First-principles data

dication [WO(OH)₂(H₂O)₃]²⁺ in water, distorted octahedron, spin multiplicity 1; ωB97M-V/SMD//B3LYP-D4 with no outer waters; intrinsic atomic orbital charge on W 2.18 e; mean intrinsic atomic orbital charge per hydroxide ligand -0.22 e; intrinsic atomic orbital charge on the oxo ligand -0.49 e; mean intrinsic atomic orbital charge per water ligand 0.25 e; intrinsic atomic orbital charge on the most positive H 0.472 e
aqueous [WOF4(OH)]⁻, octahedral, singlet; ωB97M-V/SMD//B3LYP-D4 with no outer waters; intrinsic atomic orbital charge on W 2.29 e; mean intrinsic atomic orbital charge per F ligand -0.58 e; intrinsic atomic orbital charge on the hydroxide ligand -0.34 e; intrinsic atomic orbital charge on the oxo ligand -0.64 e; intrinsic atomic orbital charge on the most positive H 0.424 e